Computed values

When NH3 on the SrO-terminated, hydroxylated tetragonal SrTiO3(001) surface (3.3 nm⁻² OH bridging two Sr atoms, 3.3 nm⁻² lattice OH) (coverage 0.83 per nm², intact) is calculated with rev-vdW-DF2//r2SCAN+rVV10 (remark: not checked against measurements; the real surface's reconstruction is left out; the surface is metastable, as it has a lower form), the adsorption energy (negative if bound) is -0.59 eV.